First-principles data

Compound & Symmetry & System & Theory & Result \\
\hline
Pt$_{4}$Sn & Imma, no. 74 & (0 0 1) surface plane, thickness t = 7.3 Å & r2SCAN & average nearest-neighbor distance ⟨d$_{NN}$⟩ 2.689 Å; slab thickness between the outermost nuclei 5.505 Å; minimum distance between any two atoms 2.657 Å \\
TaSn & - & (001) film, about 11 Å thick, with Ge for the outermost Sn & PBEsol & average nearest-neighbor distance ⟨d$_{NN}$⟩ 2.728 Å; height difference Δz between the highest and lowest atoms 8.819 Å; substituent–host nearest-neighbor distance in the film 2.627 Å \\
Ta2MoS5Se & Cm & sheet, 1 layer & r2SCAN+D3(BJ) & average nearest-neighbor distance ⟨d$_{NN}$⟩ 2.444 Å; height difference Δz between the highest and lowest atoms 3.262 Å; cell length a 5.729 Å; b-axis length 9.901 Å \\
Sc$_{5}$PtNi$_{4}$ & P4/mmm, no. 123 & (1 1 0) surface plane, thickness t = 8.9 Å & r2SCAN & average nearest-neighbor distance ⟨d$_{NN}$⟩ 2.592 Å; slab thickness between the outermost nuclei 7.007 Å; minimum distance between any two atoms 2.501 Å \\
Hf$_{2}$NbMoC$_{4}$ & R3m, no. 160 & (11-20) surface plane, thickness t = 4.8 Å & r2SCAN & average nearest-neighbor distance ⟨d$_{NN}$⟩ 2.115 Å; slab thickness between the outermost nuclei 3.322 Å; minimum distance between any two atoms 1.949 Å \\
PtGaAl4 & I41/amd & (110) surface, 4.2 Å film & r2SCAN & average nearest-neighbor distance ⟨d$_{NN}$⟩ 2.494 Å; slab thickness between the outermost nuclei 2.698 Å; minimum distance between any two atoms 2.421 Å \\
TaPt$_{2}$Se$_{3}$Te$_{3}$ & Cm, no. 8 & (0 1 0) surface plane, thickness t = 5.8 Å & r2SCAN & average nearest-neighbor distance ⟨d$_{NN}$⟩ 2.502 Å; slab thickness between the outermost nuclei 4.466 Å; minimum distance between any two atoms 2.394 Å \\
TlO4Br & Pnma & (001) surface, 11.4 Å film & r2SCAN & average nearest-neighbor distance ⟨d$_{NN}$⟩ 1.838 Å; slab thickness between the outermost nuclei 10.53 Å; minimum distance between any two atoms 1.617 Å \\
MoIr$_{8}$ & - & (100) thin film, parent-cubic {110} orientation, thickness of about 8 Å, with replacement of the outermost iridium by palladium & PBEsol & average nearest-neighbor distance ⟨d$_{NN}$⟩ 2.631 Å; height difference Δz between the highest and lowest atoms 6.742 Å; substituent–host nearest-neighbor distance in the film 2.620 Å \\
InGa2AlP4 & P3m1 & (11-20) surface, 7.8 Å film & HSE06 & average nearest-neighbor distance ⟨d$_{NN}$⟩ 2.351 Å; slab thickness between the outermost nuclei 6.713 Å; minimum distance between any two atoms 2.294 Å \\
Ag$_{2}$CuInS$_{4}$ & I-4, no. 82 & (1 0 0) surface plane, thickness t = 5.6 Å & r2SCAN & average nearest-neighbor distance ⟨d$_{NN}$⟩ 2.256 Å; slab thickness between the outermost nuclei 5.481 Å; minimum distance between any two atoms 2.075 Å \\
In$_{3}$Al$_{2}$P$_{5}$ & C2/m, no. 12 & (1 0 0) surface plane, thickness t = 16.2 Å & PBEsol & average nearest-neighbor distance ⟨d$_{NN}$⟩ 2.508 Å; slab thickness between the outermost nuclei 15.33 Å; minimum distance between any two atoms 2.286 Å \\
ZrCo4Ge6 & I-42m & (100) surface, 9.2 Å film & r2SCAN & average nearest-neighbor distance ⟨d$_{NN}$⟩ 2.334 Å; slab thickness between the outermost nuclei 8.252 Å; minimum distance between any two atoms 2.242 Å \\
digallium pentatelluride (Ga$_{2}$Te$_{5}$) & Cmc2$_{1}$, no. 36 & 2D sheet, N = 2 layers & HSE06+D3 & average nearest-neighbor distance ⟨d$_{NN}$⟩ 2.658 Å; height difference Δz between the highest and lowest atoms 10.92 Å; average layer-to-layer distance 6.856 Å \\
CoCu$_{6}$Al & R-3m, no. 166 & (11-20) surface plane, thickness t = 8.0 Å & PBEsol & average nearest-neighbor distance ⟨d$_{NN}$⟩ 2.436 Å; slab thickness between the outermost nuclei 6.286 Å; minimum distance between any two atoms 2.402 Å \\
BaSr$_{2}$Mg$_{2}$In$_{2}$ & R-3m, no. 166 & (11-20) surface plane, thickness t = 5.2 Å & r2SCAN & average nearest-neighbor distance ⟨d$_{NN}$⟩ 3.121 Å; slab thickness between the outermost nuclei 3.311 Å; minimum distance between any two atoms 2.800 Å \\